rev-vdW-DF2 predicts that cubic SrCl2 has a wavenumber of the lowest-lying optical phonon at the Brillouin zone centre (negative if imaginary) of 142.5 cm-1. rev-vdW-DF2 gives hexagonal Ba2AgCuBi2 (P-6m2, hexagonal) a cell volume per atom of 33.3 Å3/atom. r2SCAN+D3(BJ) predicts that trigonal Ge3Ga3Sb3SeS2 (P31m, trigonal) has a cell parameter a of 6.763 Å, a c of 7.969 Å, a calculated density of 4.922 g cm⁻³, a mean distance to the closest neighbouring atom of 2.465 Å, a shortest bond length from Sb to its first coordination sphere of 2.593 Å and a longest Sb–neighbour distance in the first coordination sphere of 2.596 Å. PBEsol predicts that tetragonal MgYNS (P4/mmm, tetragonal) has a C13 of 41.02 GPa, a C33 of 189.7 GPa, a C44 of 61.29 GPa, a ν_VRH of 0.213, a longitudinal wave velocity of the polycrystalline aggregate of 7.330 km s⁻¹ and a polycrystalline transverse sound velocity of 4.428 km s⁻¹. r2SCAN0 predicts that wurtzite AlP (under 6 GPa) has a calculated Eg of 3.53 eV. When AlP (zincblende, F-43m) at ambient pressure is measured, the band gap is 2.45 eV (298 K, indirect). LDA gives K2OsO2Br2Cl2 (Fmmm) a ΔEf of -1.43 eV/atom. HSE06+D3(BJ) gives trigonal VSn2S5Se (P3m1, trigonal) (remark: doubtful) a calculated Eg of 0.42 eV. HSE06 predicts that cubic Na3AuO (Pm-3m, cubic) (biaxially strained by +1% in the (001) plane) has a calculated Eg of 1.77 eV.